- the gas-phase reaction ZrH4 → ZrH3 + H: a collision-limit estimate on CCSD(T)//PBE0-D3(BJ) (remark: not checked against measurements) log10 k$_∞$ (s⁻¹), upper bound, 200 °C -16.6, log10 k$_∞$ (s⁻¹), upper bound, 300 °C -10.7, log10 k$_∞$ (s⁻¹), upper bound, 400 °C -6.6